compound; space group; system; theory; remark; static dielectric constant κ
Lu2 O2 Te1; P-3m1; lattice fixed to that of Lu2O2Se; r2SCAN; doubtful; 12
potassium hexafluorotantalate(V); R-3m; -; r2SCAN; -; 7
Ga2AlP2As; Imm2; +3% biaxial strain in the (010) plane; PBEsol; doubtful; 13
Ca1 Co1 H6 K1; F-43m; -; PBEsol; -; 10
Bi1 O6 Sb1 Sr2; R-3; -; r2SCAN; -; 30
Cs3KLi2P2; Pm; +3.38% shear strain between [001] and [010]; PBEsol; doubtful; 16
LiTCB; P-43m; -; PBEsol; -; 3
C1 Ga2 S1; I-42d; ε_biax = -3.6% in the (100) plane, all other strains zero; PBEsol; -; 12